DFT results

When an InBNP(11-20) slab in P3m1 (8.4 Å slab) is calculated with PW91 (remark: doubtful: it includes the strain energy of another functional's geometry), the surface energy γ is 0.7 J m-2.
When a (11-20)-oriented surface of scandium phosphide ScP in P63/mmc (9.2 Å slab) is calculated with PET-MAD-S 1.6 (machine-learned potential), the surface energy γ is 1.6 J m-2.
We ran PET-OMAD-S (machine-learned potential) on an intermetallic Ba3SrBi2(100) slab in Immm (10.6 Å slab) and found that its surface energy γ is 0.3 J m-2.
We ran PET-OMat-S (machine-learned potential) on an intermetallic CaMg(11-20) slab in R-3m (14.8 Å slab) and found that its surface energy γ is 0.4 J m-2.
We ran PW91 on the (110) surface of InLiO in P4/mmm (4.3 Å film) (remark: doubtful: it includes the strain energy of another functional's geometry) and found that its surface energy γ is 0.4 J m-2.
When the (11-20) surface of In3Ga2P2As3 in R3m (4.1 Å film) is calculated with r2SCAN, the surface energy γ is 0.5 J m-2.
We ran LDA on a L11 PtCu(10-10) slab in R-3m (6.3 Å slab) (remark: doubtful: it includes the strain energy of another functional's geometry) and found that its surface energy γ is 2.6 J m-2.
We ran PBEsol on an YNi2B2C(100) slab in I4/mmm (5.3 Å slab) and found that its surface energy γ is 2.5 J m-2.
When a (110)-oriented surface of nickel copper oxide NiCuO4 in Imma (4.0 Å slab) is calculated with CHGNet 0.3.0 (machine-learned potential), the surface energy γ is 0.5 J m-2.
When an intermetallic AgCdIn(110) slab in Fmmm (9.3 Å slab) is calculated with AM05 (remark: doubtful: it includes the strain energy of another functional's geometry), the surface energy γ is 0.8 J m-2.
We ran WC on a rock-salt TiN(110) slab in Fm-3m (7.4 Å slab) (remark: doubtful: it includes the strain energy of another functional's geometry) and found that its surface energy γ is 3.0 J m-2.
When a wurtzite AlN(11-20) slab in P63mc (4.7 Å slab) is calculated with r²SCAN+D4, the surface energy γ is 2.8 J m-2.
We ran PBEsol on an intermetallic HgIn2(100) slab in I4/mmm (5.1 Å slab) and found that its surface energy γ is 0.5 J m-2.
We ran PBEsol on a (11-20)-oriented surface of pilsenite (Bi4Te3) (6.7 Å slab) and found that its surface energy γ is 0.5 J m-2.
We ran PET-MAD-S 1.6+D3(BJ) (machine-learned potential) on a rhombohedral Al4C3(11-20) slab in R-3m (6.7 Å slab) and found that its surface energy γ is 2.2 J m-2.
When the (110) surface of rock-salt MgS in Fm-3m (14.6 Å film) is calculated with MACE-MPA-0 (machine-learned potential), the surface energy γ is 0.8 J m-2.
When the (10-10) surface of TiNb3Ru6Al2 in P-3m1 (3.8 Å film) is calculated with PET-OMat-S (machine-learned potential), the surface energy γ is 2.6 J m-2.
When a (010)-oriented surface of rubidium silver hafnium telluride RbAgHfTe3 in P21/m (4.2 Å slab) is calculated with PET-OMat-S (machine-learned potential), the surface energy γ is 0.1 J m-2.
We ran LDA on an intermetallic Zr4AgCu(100) slab in C2/m (5.7 Å slab) (remark: doubtful: it includes the strain energy of another functional's geometry) and found that its surface energy γ is 2.4 J m-2.
We ran PBE on a WC-type NbN(11-20) slab (8.8 Å slab) (remark: doubtful: it includes the strain energy of another functional's geometry) and found that its surface energy γ is 2.9 J m-2.
When a wurtzite GaSb(11-20) slab (12.8 Å slab) is calculated with PBE (remark: doubtful: it includes the strain energy of another functional's geometry), the surface energy γ is 0.4 J m-2.
When a CdSiBi2(110) slab in I-42d (6.9 Å slab) is calculated with PBEsol, the surface energy γ is 0.4 J m-2.
We ran PBE on a SnGeTe2(010) slab in Cm (12.9 Å slab) (remark: doubtful: it includes the strain energy of another functional's geometry) and found that its surface energy γ is 0.2 J m-2.
When the (110) surface of SrB6 in Pm-3m (14.8 Å film) is calculated with PBE+D3(BJ) (remark: doubtful: it includes the strain energy of another functional's geometry), the surface energy γ is 3.2 J m-2.